Calculated properties

At the r2SCAN+rVV10 level, F-43m AlP(110) on F-43m AlSb(110) shows an ideal work of separation of 0.85 J m⁻², a shortest interatomic distance across the interface of 2.39 angstrom and an interface dipole (ID) of -0.04 eV.

According to r2SCAN+rVV10, tetragonal AgGaTe2 (101) deposited on hexagonal ZnO (11-20) has an ideal work of separation of 0.64 J m⁻², a shortest interatomic distance across the interface of 1.92 angstrom and an interface dipole (ID) of -0.38 eV.

At the r2SCAN+rVV10 level, orthorhombic BaMgF4 (010) deposited on orthorhombic ScAlN2 (010) [wurtzite (10-10)] shows an ideal work of separation of 1.03 J m⁻², a shortest interatomic distance across the interface of 2.27 angstrom and an interface dipole (ID) of -0.17 eV.

According to r2SCAN+rVV10, P21/c Pb2O3(10-2) on Pbam PbZrO3(011) has an ideal work of separation of 1.15 J m⁻², a shortest interatomic distance across the interface of 2.15 angstrom and an interface dipole (ID) of -0.51 eV.

At the r2SCAN+rVV10 level, P-3m1 PtSe2(0001) on R-3m AgScO2(01-12) (remark: this method failed a lab check: work of separation) shows an ideal work of separation of 0.52 J m⁻².

At the r2SCAN+rVV10 level, cubic ErNiSb (110) deposited on trigonal CaMg2N2 (0001) shows an ideal work of separation of 1.30 J m⁻², a shortest interatomic distance across the interface of 2.30 angstrom and an interface dipole (ID) of 1.94 eV.

At the r2SCAN+rVV10 level, Nb(110) on NbB(111) (CrB structure) (remark: this method failed its lab check) shows an ideal work of separation of 4.61 J m⁻², a W_adh (upper limit 2 × metal surface energy) of 4.61 J m⁻² and a θ_c of 31 deg.

According to r2SCAN+rVV10, tetragonal Ag2ZnSnS4 (001) deposited on hexagonal WS2 (0001) has an ideal work of separation of 0.40 J m⁻², a shortest interatomic distance across the interface of 2.57 angstrom and an interface dipole (ID) of 0.48 eV.

According to r2SCAN+rVV10, Rh (111) on a LiGaO2 (010) (β-NaFeO2 structure) substrate (remark: this method failed a lab check: a work of adhesion's change between two substrates) has an ideal work of separation of 1.59 J m⁻², a W_adh (upper limit 2 × metal surface energy) of 1.59 J m⁻² and a θ_c of 114 deg.

At the r2SCAN+rVV10 level, tetragonal TiAlN2 (001) [rock salt (100)] deposited on cubic SrO (100) (remark: this method failed a lab check: work of separation) shows an ideal work of separation of 0.91 J m⁻².

According to r2SCAN+rVV10, hexagonal Zr (10-11) deposited on cubic LuNiSb (110) (remark: this method failed a lab check: work of separation) has an ideal work of separation of 2.83 J m⁻².

According to r2SCAN+rVV10, hexagonal Pt2Si3 (0001) deposited on orthorhombic ScAlN2 (010) [wurtzite (10-10)] (remark: this method failed a lab check: work of separation) has an ideal work of separation of 2.87 J m⁻².

According to r2SCAN+rVV10, monoclinic MoTe2 (001) deposited on tetragonal Ti5Te4 (110) has an ideal work of separation of 0.39 J m⁻², a shortest interatomic distance across the interface of 3.07 angstrom and a work function of MoTe2 minus that of Ti5Te4 of 0.87 eV.

At the r2SCAN+rVV10 level, tetragonal FePt (101) deposited on tetragonal MgF2 (101) (remark: this method failed a lab check: work of separation) shows an ideal work of separation of 1.17 J m⁻².

According to r2SCAN+rVV10, tetragonal AlGaAs2 (112) [zincblende (110)] deposited on tetragonal ZnSiAs2 (110), fit 3 has a work of separation W_sep of 1.78 J m⁻², a shortest interatomic distance across the interface of 2.38 angstrom and an interfacial dipole step Δ_dip of -0.10 eV.

At the r2SCAN+rVV10 level, trigonal Si3N4 (10-10) deposited on rhombohedral ZnSnF6 (01-12) shows an ideal work of separation of 1.81 J m⁻², a shortest interatomic distance across the interface of 1.59 angstrom and an interface dipole (ID) of -1.29 eV.

According to r2SCAN+rVV10, orthorhombic AuSn4 (001) deposited on tetragonal TbPO4 (110) (remark: this method failed a lab check: work of separation) has an ideal work of separation of 0.35 J m⁻².

According to r2SCAN+rVV10, Ru (0001) on a B-terminated TaB2 (0001) (aluminium diboride structure) substrate (remark: this method failed its lab check) has an ideal work of separation of 4.78 J m⁻², a W_adh (upper limit 2 × metal surface energy) of 4.78 J m⁻² and a θ_c of 62 deg.

At the r2SCAN+rVV10 level, tetragonal Mo5Si3 (100) deposited on tetragonal YB4 (001) shows an ideal work of separation of 3.92 J m⁻², a shortest interatomic distance across the interface of 2.06 angstrom and a work function of Mo5Si3 minus that of YB4 of -0.34 eV.

At the r2SCAN+rVV10 level, Cmc21 Ag2GeS3(100) on Fm-3m PbF2(111) shows an ideal work of separation of 0.30 J m⁻², a shortest interatomic distance across the interface of 2.66 angstrom and an interface dipole (ID) of 0.29 eV.

According to r2SCAN+rVV10, Fe(110) on Mg-ended KMgF3(001) (cubic perovskite structure) (remark: this method failed a lab check: a work of adhesion's change between two substrates) has an ideal work of separation of 0.60 J m⁻², a W_adh (upper limit 2 × metal surface energy) of 0.60 J m⁻² and a θ_c of 142 deg.

According to r2SCAN+rVV10, tetragonal CaGeN2 (001) deposited on tetragonal BaCu2O2 (001) has an ideal work of separation of 2.64 J m⁻², a shortest interatomic distance across the interface of 1.85 angstrom and an interface dipole (ID) of 0.86 eV.

At the r2SCAN+rVV10 level, P4/nmm HfSiS(001) on Pca21 ZrO2(100) (remark: this method failed a lab check: work of separation) shows an ideal work of separation of 1.95 J m⁻².

At the r2SCAN+rVV10 level, I-42d ZnSnSb2(110) on F-43m CdTe(110) shows a work of separation W_sep of 0.93 J m⁻², a shortest interatomic distance across the interface of 2.67 angstrom and an interfacial dipole step Δ_dip of 0.01 eV.

According to r2SCAN+rVV10, cubic CuBr (110) deposited on cubic GaP (110) has a work of separation W_sep of 1.15 J m⁻², a shortest interatomic distance across the interface of 2.16 angstrom and an interfacial dipole step Δ_dip of -0.14 eV.

At the r2SCAN+rVV10 level, orthorhombic Cr3C2 (001) deposited on cubic CeO2 (110) (remark: this method failed a lab check: work of separation) shows an ideal work of separation of 2.76 J m⁻².

At the r2SCAN+rVV10 level, rhombohedral Al2O3 (0001) deposited on tetragonal LaOF (101) shows an ideal work of separation of 1.60 J m⁻², a shortest interatomic distance across the interface of 1.79 angstrom and an interface dipole (ID) of 0.63 eV.

At the r2SCAN+rVV10 level, Ta (110) on a Ti2N (110) (anti-rutile structure) substrate shows an ideal work of separation of 3.87 J m⁻², a W_adh (upper limit 2 × metal surface energy) of 3.87 J m⁻², a θ_c of 69 deg and a separation between the metal and substrate slabs of 1.69 angstrom.

At the r2SCAN+rVV10 level, orthorhombic WP2 (010) deposited on cubic MgSe2 (100) (remark: this method failed a lab check: work of separation) shows an ideal work of separation of 0.46 J m⁻².

At the r2SCAN+rVV10 level, tetragonal InGaP2 (001) [zincblende (100)] deposited on tetragonal ZnSnAs2 (100), fit 4 shows a work of separation W_sep of 2.09 J m⁻², a shortest interatomic distance across the interface of 2.36 angstrom and an interfacial dipole step Δ_dip of 0.25 eV.

At the r2SCAN+rVV10 level, hexagonal Zn (0001) deposited on monoclinic LuNbO4 (010) (remark: this method failed a lab check: work of separation) shows an ideal work of separation of 0.39 J m⁻².

According to r2SCAN+rVV10, hexagonal NbB2 (10-11) deposited on hexagonal Ti5Si3 (10-10) has an ideal work of separation of 4.25 J m⁻², a shortest interatomic distance across the interface of 2.13 angstrom and a work function of NbB2 minus that of Ti5Si3 of 0.71 eV.